Within GGA-PBEsol, SmZnSb2 in P4/nmm is found to have a Hubbard-I promotion energy of an f electron into empty conduction states of 6.2 eV. La2LuCl9 in P6_3 was studied in lattice dynamics at Γ (perturbation theory in HSE06, with r2SCAN's k-mesh correction), where its lowest zone-centre optical mode frequency equals 30 cm-1 and its highest Γ-point phonon frequency without LO–TO splitting equals 300 cm-1. Zr2TiAg in P4/mmm was studied in optB86b-vdW, where its ΔEf equals 0.05 eV atom⁻¹. Within PBE force theorem, mean field, KTlCr2Se4 in P2/m (transition: Curie) is found to have a Curie temperature TC in the mean-field approximation (force theorem) of 233 K.